We ran PBEsol on HSE06 geometries on a substitutional Cu dopant (CuSi) in silicon (Si) (charge -2, spin 1/2, about Cs symmetry, nucleus: Cu with 4 Si at 2.27 to 2.31 Å, part of the defect, 2.31 Å from the atom with the most spin) (remark: transition-metal guests' couplings missed their lab check; the orbital term is left out, and may be large) and found that its axial ⁶³Cu hyperfine coupling b (A∥ = a + 2b) is 48.6 MHz.
We ran TASK on r2SCAN+rVV10 geometries on 2H-WSe$_2$:Ta (P63/mmc, [Ta] = 3.2×10²⁰ cm⁻³, 2% of W sites) (bulk layered crystal, periodic array of neutral dopants, at the undoped r2SCAN+rVV10 lattice, no spin-orbit coupling) (remark: the same calculation in HSE06 missed its lab check) and found that its calculated change in the band gap on doping (between the host-like band edges) is -0.031 eV.
When polar orthorhombic (Pca21) ZrO$_2$ with Ga on 6.25% of the cation sites and compensating vacancies on 1.56% of the O sites ((111) film at 0% biaxial strain, one quasi-random Zr30Ga2O63 cell, single domain, axis 1 the long one and 3 along the polarization as counted from fluorite) is calculated with r2SCAN meta-GGA (remark: not checked against measurements), the elastic constant C11 is 301 GPa, the elastic constant C22 is 375 GPa, the elastic constant C33 is 386 GPa, the elastic constant C23 is 129 GPa, the elastic constant C13 is 94 GPa and the elastic constant C12 is 117 GPa.
When gaseous AuCl(N2)⁻ (doublet, in loosely held pieces, anion of: chloro(dinitrogen)gold) is calculated with ωB97X-D3(BJ), the harmonic wavenumber (mode 1 of 6 in ascending order) is 25 cm-1, the harmonic wavenumber (mode 2 of 6 in ascending order) is 39 cm-1, the harmonic wavenumber (mode 3 of 6 in ascending order) is 55 cm-1, the harmonic wavenumber (mode 4 of 6 in ascending order) is 72 cm-1, the harmonic wavenumber (mode 5 of 6 in ascending order) is 242 cm-1 and the harmonic wavenumber (mode 6 of 6 in ascending order) is 2497 cm-1.
We ran PBE0-D3(BJ)//ωB97X-D3(BJ) on the gas-phase dissociative ionization e⁻ + C5F10O → CF3CFC(O)CF3 + CF3⁺ + 2 e⁻ (parent molecule: perfluoro(3-methyl-2-butanone)) and found that its thermochemical threshold energy at 0 K is 12.13 eV.
When gaseous SnMe3(OMe) is calculated with PBE0-D3(BJ), the dipole moment is 2.01 D, the HOMO energy is -7.00 eV, the calculated HOMO-LUMO gap is 6.55 eV, the zero-point energy is 391.0 kJ/mol, the standard entropy at 298 K is 450 J/(mol K) and the harmonic wavenumber of the strongest infrared band is 1125 cm-1.
We ran HSE06 hybrid DFT on a Si atom (bonded to 1 H at 1.53 Å and 3 O at 1.60 to 1.61 Å; bonded to the added H; 1.2 Å into the amorphous SiO2 from the interface) at an O vacancy with added H (charge +1; 0.4 Å into the amorphous SiO2 from the interface) in a stack of amorphous SiO2 on amorphous InGaZnO4 (remark: one small model of the interface) and found that its intrinsic-atomic-orbital (IAO) charge of Si (ground state) is 1.61 e.
When a Ga atom (with a share of the trapped electrons; neighbours O at 1.83, 1.93 and 2.08 Å; nearest metal In at 2.61 Å; 4.43 Å from the defect) at interstitial H (charge -1; as a hydroxyl; nearest metals Ga at 2.3 Å, In at 2.6 Å, In at 2.7 Å, Ga at 2.7 Å and In at 2.9 Å) in a-InGaZnO (In:Ga:Zn = 2:2:1) is calculated with LAK on r2SCAN geometries (remark: such values missed their lab check; a learned potential made the glass; the structure isn't a minimum in HSE06; metals trap two of the electrons, and in HSE06 such forms are almost never as stable as charge +1; the sign means little, as η is near 1), the quadrupole coupling C_Q of ⁷¹Ga is 32.7 MHz and the field-gradient asymmetry η is 0.95.
When SiH$_2$OC(CH$_3$)(CHC(CH$_3$)(O)) adsorption on Co/Si-terminated CoSi$_2$(110) is calculated with rev-vdW-DF2 (remark: this method missed its lab check), the formation energy (against CH4(g), H2O(g), SiH4(g) and H2(g)) is 2.56 eV.
When a pair of substitutional Ag and F atoms on the Cu sublattice of cubic copper (Cu) (space group #225) (108-site supercell) is calculated with r2SCAN meta-GGA (remark: this method missed its lab check on indium's pairs in Cu and Ag), the binding energy (of the most stable configuration found, positive if they attract) is 0.191 eV.
When an In atom (bonded to 5 O; 3.31 Å from the defect) at interstitial H (charge +1; as a hydroxyl; nearest metals Zn at 2.4 Å, Zn at 2.5 Å, Zn at 2.6 Å, In at 2.7 Å and Zn at 2.9 Å) in amorphous InGaZnO$_4$ is calculated with HSE06 on r2SCAN geometries (remark: such values missed their lab check, which had only other elements; a learned potential made the glass; includes a lasting rearrangement of the glass), the quadrupole coupling C_Q of ¹¹⁵In is 188 MHz.
We ran r2SCAN+rVV10//rev-vdW-DF2 on the reaction Ni(CH3CH(CH2)CH3)Cl* → Ni(CH3C(CH2)CH3)Cl* + H* on Al/Ni-terminated NiAl(110) (remark: this method puts whole depositions too far uphill) and found that its reaction energy (each species adsorbed separately) is -0.42 eV.